Compound; Symmetry; System; Functional; Remark; Result
Al2As4BeSn; I-42m; temperature: 300; Boltzmann equation in PET-MAD, on a structure that the potential relaxed and DFT didn't; -; "isotropic average of the lattice thermal conductivity κl at 300 K from MLP-based BTE calculations 35.89 W m⁻¹ K⁻¹; maximum directional lattice thermal conductivity κ_lat at T = 300 K (BTE with MLIP force constants) 37.33 W m⁻¹ K⁻¹; lowest directional lattice thermal conductivity at 300 K from the Boltzmann transport equation with a machine-learning interatomic potential 33.01 W m⁻¹ K⁻¹; ratio of maximum to minimum directional lattice thermal conductivity at 300 K from the Boltzmann transport equation with a machine learning interatomic potential 1.13; orientation-averaged phonon thermal conductivity at 300 K excluding phonon-isotope scattering (BTE with MLIP force constants) 38.16 W m⁻¹ K⁻¹; mean ratio of phonon linewidth to phonon frequency at 300 K from the Boltzmann equation with MLIP force constants 0.34 %"
Be2O7V2; Pmn21; temperature: 300; Boltzmann equation in PET-MAD, on a structure that the potential relaxed and DFT didn't; -; "isotropic average of the lattice thermal conductivity κl at 300 K from MLP-based BTE calculations 5.30 W m⁻¹ K⁻¹; maximum directional lattice thermal conductivity κ_lat at T = 300 K (BTE with MLIP force constants) 6.22 W m⁻¹ K⁻¹; lowest directional lattice thermal conductivity at 300 K from the Boltzmann transport equation with a machine-learning interatomic potential 3.99 W m⁻¹ K⁻¹; ratio of maximum to minimum directional lattice thermal conductivity at 300 K from the Boltzmann transport equation with a machine learning interatomic potential 1.56; orientation-averaged phonon thermal conductivity at 300 K excluding phonon-isotope scattering (BTE with MLIP force constants) 5.30 W m⁻¹ K⁻¹; mean ratio of phonon linewidth to phonon frequency at 300 K from the Boltzmann equation with MLIP force constants 1.59 %"
Ge4Mg3Pb4S16Tl2; I-42d; temperature: 300; Boltzmann equation in PET-MAD, on a structure that the potential relaxed and DFT didn't; -; "isotropic average of the lattice thermal conductivity κl at 300 K from MLP-based BTE calculations 0.39 W m⁻¹ K⁻¹; maximum directional lattice thermal conductivity κ_lat at T = 300 K (BTE with MLIP force constants) 0.41 W m⁻¹ K⁻¹; lowest directional lattice thermal conductivity at 300 K from the Boltzmann transport equation with a machine-learning interatomic potential 0.38 W m⁻¹ K⁻¹; ratio of maximum to minimum directional lattice thermal conductivity at 300 K from the Boltzmann transport equation with a machine learning interatomic potential 1.08; orientation-averaged phonon thermal conductivity at 300 K excluding phonon-isotope scattering (BTE with MLIP force constants) 0.39 W m⁻¹ K⁻¹; mean ratio of phonon linewidth to phonon frequency at 300 K from the Boltzmann equation with MLIP force constants 6.01 %"
Ga2AlN3; P63mc; temperature: 300; Boltzmann equation in PET-MAD, on a structure that the potential relaxed and DFT didn't; -; "isotropic average of the lattice thermal conductivity κl at 300 K from MLP-based BTE calculations 146.45 W m⁻¹ K⁻¹; maximum directional lattice thermal conductivity κ_lat at T = 300 K (BTE with MLIP force constants) 167.01 W m⁻¹ K⁻¹; lowest directional lattice thermal conductivity at 300 K from the Boltzmann transport equation with a machine-learning interatomic potential 105.33 W m⁻¹ K⁻¹; ratio of maximum to minimum directional lattice thermal conductivity at 300 K from the Boltzmann transport equation with a machine learning interatomic potential 1.59; orientation-averaged phonon thermal conductivity at 300 K excluding phonon-isotope scattering (BTE with MLIP force constants) 160.91 W m⁻¹ K⁻¹; mean ratio of phonon linewidth to phonon frequency at 300 K from the Boltzmann equation with MLIP force constants 0.26 %"
CN2Zn; I-4m2; temperature: 300; Boltzmann equation in PET-MAD, on a structure that the potential relaxed and DFT didn't; -; "isotropic average of the lattice thermal conductivity κl at 300 K from MLP-based BTE calculations 7.97 W m⁻¹ K⁻¹; maximum directional lattice thermal conductivity κ_lat at T = 300 K (BTE with MLIP force constants) 9.29 W m⁻¹ K⁻¹; lowest directional lattice thermal conductivity at 300 K from the Boltzmann transport equation with a machine-learning interatomic potential 5.35 W m⁻¹ K⁻¹; ratio of maximum to minimum directional lattice thermal conductivity at 300 K from the Boltzmann transport equation with a machine learning interatomic potential 1.74; orientation-averaged phonon thermal conductivity at 300 K excluding phonon-isotope scattering (BTE with MLIP force constants) 8.10 W m⁻¹ K⁻¹; mean ratio of phonon linewidth to phonon frequency at 300 K from the Boltzmann equation with MLIP force constants 4.15 %"
B2O9Te2; P2/c; temperature: 300; Boltzmann equation in PET-MAD, on a structure that the potential relaxed and DFT didn't; -; "isotropic average of the lattice thermal conductivity κl at 300 K from MLP-based BTE calculations 2.15 W m⁻¹ K⁻¹; maximum directional lattice thermal conductivity κ_lat at T = 300 K (BTE with MLIP force constants) 2.83 W m⁻¹ K⁻¹; lowest directional lattice thermal conductivity at 300 K from the Boltzmann transport equation with a machine-learning interatomic potential 1.53 W m⁻¹ K⁻¹; ratio of maximum to minimum directional lattice thermal conductivity at 300 K from the Boltzmann transport equation with a machine learning interatomic potential 1.85; orientation-averaged phonon thermal conductivity at 300 K excluding phonon-isotope scattering (BTE with MLIP force constants) 2.17 W m⁻¹ K⁻¹; mean ratio of phonon linewidth to phonon frequency at 300 K from the Boltzmann equation with MLIP force constants 5.93 %"
HfPtSi; F-43m; temperature: 300; Boltzmann equation in PET-MAD, on a structure that the potential relaxed and DFT didn't; -; "isotropic average of the lattice thermal conductivity κl at 300 K from MLP-based BTE calculations 31.13 W m⁻¹ K⁻¹; maximum directional lattice thermal conductivity κ_lat at T = 300 K (BTE with MLIP force constants) 31.13 W m⁻¹ K⁻¹; lowest directional lattice thermal conductivity at 300 K from the Boltzmann transport equation with a machine-learning interatomic potential 31.13 W m⁻¹ K⁻¹; ratio of maximum to minimum directional lattice thermal conductivity at 300 K from the Boltzmann transport equation with a machine learning interatomic potential 1.00; orientation-averaged phonon thermal conductivity at 300 K excluding phonon-isotope scattering (BTE with MLIP force constants) 32.39 W m⁻¹ K⁻¹; mean ratio of phonon linewidth to phonon frequency at 300 K from the Boltzmann equation with MLIP force constants 0.18 %"
Be4O9V2; P-4; temperature: 300, grain: 20; Boltzmann equation in PET-MAD, on a structure that the potential relaxed and DFT didn't; -; "isotropic average of the lattice thermal conductivity κl at 300 K from MLP-based BTE calculations 24.67 W m⁻¹ K⁻¹; maximum directional lattice thermal conductivity κ_lat at T = 300 K (BTE with MLIP force constants) 27.75 W m⁻¹ K⁻¹; lowest directional lattice thermal conductivity at 300 K from the Boltzmann transport equation with a machine-learning interatomic potential 23.13 W m⁻¹ K⁻¹; ratio of maximum to minimum directional lattice thermal conductivity at 300 K from the Boltzmann transport equation with a machine learning interatomic potential 1.20; orientation-averaged phonon thermal conductivity at 300 K excluding phonon-isotope scattering (BTE with MLIP force constants) 24.71 W m⁻¹ K⁻¹; mean ratio of phonon linewidth to phonon frequency at 300 K from the Boltzmann equation with MLIP force constants 0.59 %"
Fe2HgO4; Fd-3m; temperature: 300, grain: 50; Boltzmann equation in PET-OMat, on a structure that the potential relaxed and DFT didn't; without scattering by spins; "isotropic average of the lattice thermal conductivity κl at 300 K from MLP-based BTE calculations 3.25 W m⁻¹ K⁻¹; maximum directional lattice thermal conductivity κ_lat at T = 300 K (BTE with MLIP force constants) 3.25 W m⁻¹ K⁻¹; lowest directional lattice thermal conductivity at 300 K from the Boltzmann transport equation with a machine-learning interatomic potential 3.25 W m⁻¹ K⁻¹; ratio of maximum to minimum directional lattice thermal conductivity at 300 K from the Boltzmann transport equation with a machine learning interatomic potential 1.00; orientation-averaged phonon thermal conductivity at 300 K excluding phonon-isotope scattering (BTE with MLIP force constants) 3.26 W m⁻¹ K⁻¹; κ_lat (a axis, 300 K, MLIP-BTE) 3.25 W m⁻¹ K⁻¹"
Al2SbP; P-4m2; temperature: 300; Boltzmann equation in PET-MAD, on a structure that the potential relaxed and DFT didn't; -; "isotropic average of the lattice thermal conductivity κl at 300 K from MLP-based BTE calculations 39.38 W m⁻¹ K⁻¹; maximum directional lattice thermal conductivity κ_lat at T = 300 K (BTE with MLIP force constants) 41.72 W m⁻¹ K⁻¹; lowest directional lattice thermal conductivity at 300 K from the Boltzmann transport equation with a machine-learning interatomic potential 34.69 W m⁻¹ K⁻¹; ratio of maximum to minimum directional lattice thermal conductivity at 300 K from the Boltzmann transport equation with a machine learning interatomic potential 1.20; orientation-averaged phonon thermal conductivity at 300 K excluding phonon-isotope scattering (BTE with MLIP force constants) 40.30 W m⁻¹ K⁻¹; mean ratio of phonon linewidth to phonon frequency at 300 K from the Boltzmann equation with MLIP force constants 0.39 %"
Mg4VO5; R-3m; temperature: 300; Boltzmann equation in PET-OMat, on a structure that the potential relaxed and DFT didn't; without scattering by spins; "isotropic average of the lattice thermal conductivity κl at 300 K from MLP-based BTE calculations 19.63 W m⁻¹ K⁻¹; orientation-averaged phonon thermal conductivity at 300 K excluding phonon-isotope scattering (BTE with MLIP force constants) 21.20 W m⁻¹ K⁻¹"
MgO2Zn; P-4m2; temperature: 300; Boltzmann equation in PET-MAD, on a structure that the potential relaxed and DFT didn't; -; "isotropic average of the lattice thermal conductivity κl at 300 K from MLP-based BTE calculations 39.94 W m⁻¹ K⁻¹; maximum directional lattice thermal conductivity κ_lat at T = 300 K (BTE with MLIP force constants) 43.98 W m⁻¹ K⁻¹; lowest directional lattice thermal conductivity at 300 K from the Boltzmann transport equation with a machine-learning interatomic potential 31.86 W m⁻¹ K⁻¹; ratio of maximum to minimum directional lattice thermal conductivity at 300 K from the Boltzmann transport equation with a machine learning interatomic potential 1.38; orientation-averaged phonon thermal conductivity at 300 K excluding phonon-isotope scattering (BTE with MLIP force constants) 43.47 W m⁻¹ K⁻¹; mean ratio of phonon linewidth to phonon frequency at 300 K from the Boltzmann equation with MLIP force constants 0.85 %"